Calculated properties

a-TiO<sub>2</sub> slab with 4.1 surface OH per nm², H2 adsorbed on a full inhibitor layer of butylphosphonic acid (bound by BuPO3H2 + OH* → PC4H10O3* + H2O; 3.4 per nm²), 1.46 nm² cell by ωB97M-V//r2SCAN+rVV10 (remark: r2SCAN+rVV10 missed its lab check on layers' densities and losses; one patch of a glass that a learned potential made) => adsorption energy for molecular (undissociated) adsorption, negative if favourable -0.11 eV
pristine TiN(100), reaction MoCp2H2 → C10H11Mo* + H* (by C-H scission, with the H going to the surface's N; MoCp2H2 = bis(cyclopentadienyl)dihydridomolybdenum), 1.16 nm² cell by r2SCAN+rVV10 (remark: crowded by its periodic images) => Bader charge of the reacting Ti atom at the transition state 1.86 e, Bader charge of the reacting N atom at the transition state -1.74 e, Bader charge of the reacting C atom at the transition state -0.47 e, Bader charge of the reacting H atom at the transition state 0.34 e
gaseous RhCl(CO)3, name: tricarbonylchlororhodium by binary-encounter-Bethe (BEB) theory on Hartree-Fock orbitals with an ωB97M-V threshold (remark: not checked against measurements; Hartree-Fock's electronic state may differ from DFT's) => total electron-impact ionization cross section at the peak 15.4 Å², electron energy at which the ionization cross section peaks 88 eV
dried amorphous SiO2, with strained, exposed Si and 1.4 free OH per nm², surface O atom (bonded to H and Si, and to Hf of the adsorbate; 0.2 Å above the adsorbate-free surface's top heavy atom) beside reacted HfF4 (split into F2Hf (on O) and 2 × F (on Si)), coverage 0.69 per nm² by HSE06 ΔSCF on r2SCAN+rVV10 geometries (remark: its lab check passed, but had no case like this; one small patch, and a learned potential made the glass; the surface is metastable, as it has a lower form; other products may be lower) => O 1s binding energy (referenced to the vacuum level of the adsorbate-free surface, calibrated to one measured line) 539.72 eV, O 1s chemical shift referenced to the substrate's own O 1s line 1.56 eV
O/Al(110) with 26.7 O atoms nm⁻² adsorbed on the originally clean surface, 0.90 nm² cell by r2SCAN+rVV10 (remark: a rebuilt layer, which a real surface needn't reach) => pre-modification mean Bader charge, lifted surface Al bonded to 4 added O -0.01 e, Bader charge after modification (mean), lifted surface Al bonded to 4 added O 2.58 e, initial (pre-modification) average length of the surviving Al–Al back bonds of a lifted surface Al that gains 4 O from the added atoms 2.788 Å, Al–Al distance following modification, averaged over the intact back bonds of a lifted surface Al carrying 4 added O 2.928 Å
gaseous RhH(CO), name: carbonylhydridorhodium by PBE0-D3(BJ)//ωB97X-D3(BJ) (remark: not checked against measurements) => vertical IP 8.20 eV, adiabatic ionization energy 8.13 eV, EA_vert 0.59 eV, adiabatic electron affinity (AEA) 1.23 eV, vertical detachment energy of the anion 2.09 eV
added tin atom in sp²-hybridized amorphous BN, charge +2, Fermi level at mid-gap, mean over cells' lowest sites by r2SCAN+rVV10 on r2SCAN geometries (remark: not checked against measurements; the glass is a bond-switching model; the glass settled further in some cells) => E<sub>sol</sub> vs. bulk Sn 0.85 eV, solution energy relative to a free Sn atom -2.54 eV
ferroelectric lithium niobate in R3c, sodium interstitial defect, with the pure elements as reservoirs by HSE06 hybrid DFT (remark: a lower state may be missing; the guest may have taken a host atom's site; not checked against measurements) => formation energy with the Fermi level at midgap -1.49 eV, q minimizing the formation energy E<sub>f</sub>(q) at E<sub>F</sub> = E<sub>g</sub>/2 above the VBM 1 e, charge-state +1 formation energy (E<sub>F</sub> at the VB maximum) -4.10 eV
*OBO → *BO + *O over Mo(110) by rev-vdW-DF2 (remark: this method missed its lab check) => intrinsic activation energy of the surface step, from the adsorbed reactant 0.56 eV
surface-bound Ti(C<sub>2</sub>H<sub>4</sub>)Cl<sub>3</sub> on aluminum-terminated Al<sub>3</sub>Ti(110) by rev-vdW-DF2 => smallest bond length between Ti of the adsorbate and Al of the surface 2.73 Å, d<sub>min</sub>(Ti_ads-Ti_surf) 2.75 Å, smallest bond length between C of the adsorbate and Al of the surface 2.05 Å, smallest bond length between Cl of the adsorbate and Al of the surface 2.34 Å, intra-adsorbate Ti–C bond length 2.37 Å, C–C bond length in the adsorbate 1.53 Å
an O vacancy in amorphous InGaZnO4 of low density (5.53 g/cm³), 168-atom sample no. 1 by HSE06 hybrid DFT (remark: a learned potential made the glass; not checked against measurements) => long-range migration barrier from the lowest-energy site, charge state +2 1.53 eV
surface decomposition of SiHBr* to SiBr* + H* on the Si termination of Mo<sub>3</sub>Si(110) by rev-vdW-DF2 (remark: this method missed its lab check; the top lies below the separated reactants or products) => intrinsic activation energy of the surface step, from the adsorbed reactant 0.17 eV